DFT results

rev-vdW-DF2 predicts that interstitial hydrogen in the subsurface region of stepped Mo(321) (H coverage of 1.8 atoms/nm², most favorable site 2.15 to 4.3 Å beneath the surface) (remark: this method missed its lab check on pure metals) has an absorption energy (H taken from gaseous ½ H2, negative if exothermic) of 0.56 eV and an energy relative to H on the surface of 1.31 eV. r²SCAN+rVV10 predicts that monoclinic ZrO$_{2}$ (P21/c) with 3.12% of its metal sites occupied by Sn and 3.12% of its O sites empty, the vacancies being uncompensated (unstressed, disorder represented by a single Zr$_{31}$SnO$_{62}$ quasirandom cell) has an effective coordination number of Sn of 2.2, a mean bond length of Sn of 2.287 Å, an effective coordination number of Zr of 6.6, a mean bond length of Zr of 2.138 Å, an effective coordination number of O of 3.4 and a mean bond length of O of 2.140 Å. r²SCAN+rVV10 predicts that the band of the Si-H stretch of SiH bonded to two Cl and Ge (one mode per cell) at the reacting site after the step SiH2Cl2(g) → SiHCl2* + H* (at the two atoms of one dimer (bare Si and bare Ge)) on clean 2×1-reconstructed Si(001) surface (computational cell 2.4 nm² in area) (remark: not checked against measurements; this method's intensities are noisy on Si and Ge, and weak ones by twofold or more; the product may have lower forms) has an infrared intensity (per cell, field normal to the surface) of 0.3 km/mol. harmonic transition-state theory on RPBE//rev-vdW-DF2 gives the reaction SiHCH2CHCH2* → SiCH2CHCH2* + H* on Co/Si-terminated CoSi2(110) (remark: the surface itself rearranges; the saddle has no imaginary mode on a rigid slab) a log10 of the forward rate constant in s⁻¹ (200 °C) of 11.6, a log10 of the forward rate constant in s⁻¹ (300 °C) of 12.3 and a log10 of the forward rate constant in s⁻¹ (400 °C) of 12.8. DFT-HSE06 predicts that an O vacancy holding one H (charge 0; as H on metal; the missing O was bonded to 1 In, 1 Ga and 1 Zn; nearest metals In at 1.9 Å, Zn at 2.1 Å, Ga at 2.3 Å, In at 3.3 Å and In at 3.4 Å) in amorphous indium gallium zinc oxide with an atomic ratio of In:Ga:Zn = 2:3:1 (remark: not checked against measurements; a learned potential made the glass; it may ionize in a larger cell) has an energy relative to the mean of the two neighbouring charge states (positive if this form is never stable) of 0.46 eV. LDA on r²SCAN+rVV10 geometries gives a free-standing (010) film of 2 cation layers cut from polar orthorhombic (Pca21) Hf0.5Zr0.5O2 (polar axis c, Hf and Zr in alternate planes, with 2 H2O taken up on each face per 27 Å² cell) (remark: not checked against measurements) an energy relative to the bulk monoclinic (P21/c) phase and free H2O at 0 K of -312.9 meV per cation and an energy of the crystal that it was cut from relative to the bulk monoclinic (P21/c) phase of 43.3 meV per cation. HSE06 on r²SCAN geometries predicts that an In atom (bonded to 5 O at 2.10 to 2.26 Å) in amorphous In-Zn oxide (In:Zn = 1:3) (defect-free, quenched sample 1) (remark: such values missed their lab check, which had only other elements; a learned potential made the glass) has a quadrupole coupling C_Q of ¹¹⁵In of 257 MHz. HSE06 on r²SCAN geometries gives an O atom (bonded to 3 In; to 3 In and 1 Zn without the defect; 2.69 Å from the defect) at interstitial H (charge -1; as H on metal; nearest metals Zn at 1.6 Å, In at 1.9 Å, In at 2.4 Å, In at 3.1 Å and In at 3.2 Å) in amorphous indium gallium zinc oxide with an atomic ratio of In:Ga:Zn = 4:2:3 (remark: such values missed their lab check; a learned potential made the glass; usually not the lowest form at this charge; includes a lasting rearrangement of the glass; the sign means little, as η is near 1) a quadrupole coupling C_Q of ¹⁷O of -3.97 MHz. DFT (LDA) predicts that polar orthorhombic (Pca21) HfO2 with La on 6.25% of the cation sites, Gd on 6.25% of the cation sites and compensating vacancies on 3.12% of the O sites (stress-free, one quasi-random Hf28La2Gd2O62 cell) (remark: not checked against measurements) has a lattice constant a of 5.187 Å, a lattice constant b of 5.050 Å and a lattice constant c of 5.088 Å. PBE0-D3(BJ)/SMD//B3LYP-D4 with 12 explicit outer waters predicts that the reaction [MoO$_{3}$F(OH)(H$_{2}$O)]²⁻ + HF ⇌ [MoO$_{3}$F$_{2}$(H$_{2}$O)]²⁻ + H$_{2}$O in aqueous solution (remark: not checked against measurements, and ωB97M-V/SMD's mean absolute error on binding constants is 1.8 log units) has a log10 of the equilibrium constant at 25 °C of 6.3. DFT (LDA) predicts that wurtzite AlN containing 4.17 at.% gadolinium relative to total cations (unstressed, disorder represented by a single Al$_{46}$Gd$_{2}$N$_{48}$ quasirandom cell) (remark: not checked against measurements) has a lattice constant a of 3.118 Å and a lattice constant c of 4.978 Å. LAK on r²SCAN geometries gives an O atom (bonded to 2 In and 1 Ga at 1.83 to 2.18 Å) in amorphous InGaZnO$_{4}$ generated with a cooling rate of 3 K/ps (no defects, quench #3) (remark: such values missed their lab check; a learned potential made the glass) a quadrupole coupling C_Q of ¹⁷O of 4.09 MHz. transition-state theory on rev-vdW-DF2//r²SCAN+rVV10 (no better than guessing on published processes) predicts that the initial uptake of tricarbonyl(trimethylenemethane)ruthenium after the inhibitor butylphosphonic acid (100 Pa; a full layer wherever it stays) on TiN(111) having a complete layer of O at the next N positions with H on one O in three, as against amorphous SiO$_{2}$ with 4.1 OH/nm² (under 10 Pa of precursor) (remark: this method missed its lab check on sticking probabilities; first steps on ideal surfaces, not a film's selectivity; one patch of a glass that a learned potential made; the limits are for a further step that takes 1 s or no time; the reference surface relaxed to a lower form; the slab has a lower form; this approach missed its lab check on selectivity; uptake on SiO2 may be too high; uptake on oxidised TiN is rough) has a lower limit of log10 of the uptake rate on oxidised TiN over that on SiO2 (350 °C) of 2.5 and a upper limit of log10 of the uptake rate on oxidised TiN over that on SiO2 (350 °C) of 4.7. DFT-PBEsol predicts that GaN (wurtzite), Mg content 12.5% and Si content 12.5% of cation sites (cell relaxed to zero stress, single Ga$_{36}$Mg$_{6}$Si$_{6}$N$_{48}$ SQS, all units switched together via the layered hexagonal phase) (remark: not checked against measurements) has a switching barrier of 395.9 meV per formula unit, an energy of the reversed state relative to the start, with the dopants left in place of 1.5 meV per formula unit and a spontaneous polarization (half the charge switched along c) of 134.3 μC/cm². r²SCAN+rVV10 gives the TaC(100)-supported Au_5 cluster (bare support) (most stable horizontal arrangement) a shortest Au-Au distance within the cluster of 2.61 Å, a shortest distance to a surface Ta atom of 2.65 Å, a net Bader charge on the cluster of -1.64 e, a net Hirshfeld spin moment on the cluster of 0.0 μB and an adhesion energy against the free cluster frozen in this shape (positive if bound) of 9.01 eV. a collision-limit estimate on r²SCAN-D4//PBE0-D3(BJ) with Lindemann falloff gives the gas-phase reaction SiI(CH3)3 → Si(CH3)3 + I (remark: not checked against measurements) a log10 of an upper bound on the rate constant in s⁻¹ (300 °C, in 100 Pa of N2) of -12.9.